HSE06 run on (110) tetragonal Ag-Cu-Zn compound AgCu4Zn5 surface [P4/mmm, #123], 8.1 Å thick film finished: electron work function = 4.42 eV
HSE06 run on monoclinic CsKAs2F8 [C2, #5] (remark: doubtful: it includes the strain energy of another functional's geometry) finished: enthalpy of mixing ΔH_mix from the C2 end members CsAsF4 and KAsF4 = 1.301 meV/atom
MACE-MPA-0 (machine-learned potential) run on (001) orthorhombic Nb-Mo-Ru compound Nb6Mo5Ru surface [Immm, #71], 13.5 Å thick film finished: surface formation energy = 2.60 J/m2
r2SCAN run on trigonal barium scandium niobium oxide Ba3Sc2NbO9 [P-3m1, #164], neutral hydrogen interstitial, 30-atom simulation cell finished: electronic DOS in a window of about ±0.4 eV centered on the Fermi energy = 0.419 states/eV per atom